Calculated properties

r2SCAN predicts that Cr3C2 (Cmcm) (uniaxial strain ∥ [010]: +2.4%, transverse dimensions constant) has an average nearest-neighbor distance of 1.966 Å, a min. Cr–1NN distance of 1.939 Å and a largest Cr–ligand distance in the first coordination shell of 2.153 Å.